Q: What does r²SCAN+rVV10 give for the reaction Ge2H6(g) → GeH3* + GeH3* (dissociative adsorption) at two neighbouring atoms of a step's edge (bare Si and bare Si) on otherwise H-covered Si(001)-2×1 with unrebonded SB steps (4.73 nm² cell)?
A: The smaller of the two new germanium–silicon bond lengths in the product structure is 2.39 angstrom and the R_Ge–Si (product, longer of two bonds formed) is 2.39 angstrom.